r²SCAN+rVV10//PBE0-D3(BJ) run on gas-phase reaction Hf(N(CH3)2)3Cp → Hf(CH3NCH2)(N(CH3)2)Cp + HN(CH3)2 (remark: the same calculation in ωB97M-V missed its lab check on main-group barriers; the saddle lies below the separated products) finished: enthalpy barrier at 298 K for one step = 125.5 kJ mol⁻¹
PBE0-D3(BJ)//ωB97X-D3(BJ) run on formation of Rh(SiH₃)₂(acac)(cod) from Rh(acac)(cod) and Si₂H₆ by gas-phase oxidative addition, acac: acetylacetonate, cod: 1,5-cyclooctadiene (remark: the same calculation in ωB97M-V missed its lab check on activation energies) finished: Δ‡H at 298 K (singlet PES, referenced to separated reactants) = 42.7 kJ mol⁻¹